Computed values

| crystal | case | method | remark | log10 of the surface reaction rate constant in s⁻¹, starting from the adsorbed state, at 300 °C | log10 of the surface reaction rate constant in s⁻¹, starting from the adsorbed state, at 400 °C |
|---|---|---|---|---|---|
| α-cristobalite SiO2(101) with 4.9 single silanols per nm² | reaction O-SiHCl2* + H2O → O-SiHCl(OH)* + HCl (co-reactant's ligand exchange; following O-H* + SiHCl3 → O-SiHCl2* + HCl; the grafted Si is bonded to one O of the surface), 1.63 nm² cell | transition-state theory on rev-vdW-DF2//r2SCAN+rVV10 | r2SCAN+rVV10 missed its lab check on barriers | 7.9 | 8.6 |